wurtzite GaN (space group P63mc) (+1% biaxial strain in the (10-10) plane) was studied in mBJ, where its calculated minimum direct band gap equals 2.967 eV. In the lab, unstrained GaN (P63mc) shows a band gap of 3.5 eV (bulk).
Within evGW0@r²SCAN, ordered Ge0.5Si2.5N4 (space group F-43m) (P = 2 GPa) is found to have a calculated minimum direct band gap of 5.216 eV.
Within mTASK, SnPb2Br6 (space group R-3m) (P = 4 GPa) is found to have a calculated minimum direct band gap of 3.447 eV.
Within r2SCAN, InLiGe2O6 (space group R3) is found to have a calculated minimum direct band gap of 2.712 eV.
Within HSE06, Cu2ZnSnS4 (space group I-4) (+3.6% biaxial strain in the (001) plane) is found to have a calculated minimum direct band gap of 1.315 eV, an E(ε) − E(0) of 12.36 meV/atom and an average in-plane stress (σxx + σyy)/2 (tensile > 0) of 2.639 GPa.
SnBa6S8 (space group Fm-3m) was studied in HSE06, where its calculated minimum direct band gap equals 1.955 eV.
ordered AgGaS0.5Te1.5 (space group C2) (P = 1.5 GPa) was studied in HSE06, where its calculated minimum direct band gap equals 1.465 eV.
Within r2SCAN, MoN2 (space group Fd-3m) is found to have a calculated minimum direct band gap of 0.409 eV.
ordered Ba0.5Ca0.5As (space group P-6m2) (uniaxial [1-100] strain of +1%) was studied in HSEsol+SOC, where its calculated minimum direct band gap equals 1.080 eV, its E(ε) − E(0) equals 0.606 meV/atom and its stress along the uniaxial loading direction (positive for tension) equals 0.635 GPa.
Within PBEsol, RhNaK2I4Br2 (space group C2/m) is found to have a calculated minimum direct band gap of 1.389 eV.
Within r²SCANh, Ga3NPAs (space group Imm2) (in the Al3NPAs lattice) is found to have a calculated minimum direct band gap of 0.804 eV.
Ag3AsSe4 (space group P-43m) (-1.6% biaxial strain in the (111) plane) was studied in HISS (remark: doubtful), where its calculated minimum direct band gap equals 1.159 eV.
Within DD-r²SCANH+SOC, LuAlCl6 (space group C2) is found to have a calculated minimum direct band gap of 8.183 eV.
Within HSE06, ordered CsMg0.5Cd0.5As (space group P-4m2) is found to have a calculated minimum direct band gap of 1.320 eV.
Within AM05, Li2Ta2SeS3 (space group P3m1) (+1.5% uniaxial strain along [1-100]) is found to have a calculated minimum direct band gap of 1.282 eV.
Within r2SCAN, NbAlO4 (space group I-4m2) ((001) in-plane biaxial strain of +2%, no out-of-plane cell relaxation) is found to have a calculated minimum direct band gap of 2.321 eV.